Simulation summary

HSE06 run on monoclinic LiAuS₂ (1 0 0) in C2/m, no. 12, slab thickness = 10.1 Å finished: E_vac − E_VBM = 6.53 eV
rev-vdW-DF2 run on bulk Janus 2H-MoSSe, two-dimensional structure, 2 monolayers (remark: doubtful) finished: E_vac − E_VBM = 6.09 eV
PBEsol run on tetragonal EuFCl (1 0 0) in P4/nmm, no. 129, slab thickness = 10.1 Å finished: E_vac − E_VBM = 2.03 eV
HSE06 run on MgV₂O₂F₈, two-dimensional structure finished: E_vac − E_VBM = 11.21 eV